DFT results

compound & system & functional & remark & Bader charge of the reacting W atom at the transition state [e] & Bader charge of the reacting C atom at the transition state [e] & Bader charge of the reacting H atom at the transition state [e] \\
\hline
clean W(110) surface & reaction HfCp(NMe2)3 → C11H22HfN3* + H* (by C-H scission; HfCp(NMe2)3 = (cyclopentadienyl)tris(dimethylamido)hafnium) at a full inhibitor layer of (dimethylamino)dimethyl(octyl)silane (bound by SiMe2(nOct)(NMe2) → SiC11H26N* + CH3*; 1.3 per nm²), simulation cell cross-section 1.48 nm² & r2SCAN+rVV10 & an unconfirmed saddle & 0.25 & 0.24 & -0.23 \\